First-principles data

Ba₂InGaO₄F₂ (space group I4/mmm)
functional: HSE06
theoretical Eg: 3.31 eV

NbMo2 (space group Fmmm)
functional: PBEsol
bulk modulus B0: 248 GPa

BaSrZrSnO₆ (space group F4̄3m), -1.2% (001) biaxial strain
functional: RPBE
theoretical Eg^dir: 4.527 eV

indium(II) sulfide, freestanding sheet, lattice fixed to that of InSe
functional: HSE06
electron affinity: 4.79 eV

Cd3ZnSeTe3 (space group R3m), at 1.5 GPa
functional: r²SCAN
hole conductivity effective mass (directional harmonic mean): 0.246 m_e

Mg₂STe (space group P3m1)
functional: PET-OMat-S+D3(BJ) (machine-learned potential)
mean atomic volume: 27.2 Å³ per atom

HfZr₂N₃ (space group I4/mmm)
functional: MACE-MPA-0 (machine-learned potential)
mean atomic volume: 12.1 Å³ per atom

Cs2Zn2Cl3Br3 (space group P-6m2)
functional: PBE0@PBE
theoretical Eg^dir: 5.511 eV

CoNi₃ (space group R3̄m), -1.5% axial strain along [0001] at fixed cross-section
functional: MEAM (force field)
E(ε) − E(0): 2.874 meV per atom
axial stress under uniaxial loading (tensile positive): -5.720 GPa

YScBN3 (space group Imm2)
functional: SCAN
theoretical Eg: 1.09 eV

Mg4ZrTiO8 (space group C2/m), +4.5% uniaxial strain along [001], other dimensions held
functional: rigid-ion Morse (force field)
E(ε) − E(0): 20.38 meV per atom
axial stress under uniaxial loading (tensile positive): 11.97 GPa

w-aluminium nitride
functional: PBE
static dielectric constant: 8.7
measured: static permittivity 8.5 (hexagonal)

InC (space group Fm3̄m)
functional: PET-MAD-S 1.6 (machine-learned potential)
shear modulus (VRH average): 60.60 GPa
Young's modulus (Voigt–Reuss–Hill average): 159.0 GPa
C11: 246.7 GPa
C12: 88.38 GPa
C44: 50.63 GPa
isotropic Poisson ratio (VRH): 0.312

BiVS₄ (space group P6̄m2), non-spin-polarized
functional: PBE+D3(BJ)
remark: doubtful
density of states within about 0.4 eV of the Fermi energy: 0.723 states/eV per atom

hafnium zirconate (space group Pc)
functional: r²SCAN
theoretical Eg^dir: 4.690 eV

wurtzite SiGe, +4.5% (0001) biaxial strain
functional: PBE0
theoretical Eg: 0.96 eV
measured: Si0.5Ge0.5 (alloy, amorphous): optical gap 1.43 eV (film, hydrogenated a-Si,Ge:H, about 50 at.% Ge, magnetron sputtered, Tauc plot)